Computed values

| Compound | Space group | Case | Functional | Calculated VBM–CBM gap [eV] |
|---|---|---|---|---|
| PtCo₂Si₂ | - | (100) surface slab, film thickness ~13 Å, plane indexed on the ordered lattice | r2SCAN | 0.00 |
| MgCa₂AsSb | Cmc2₁ | (100) surface plane, 8.8 Å thick | HSE12s+SOC | 1.06 |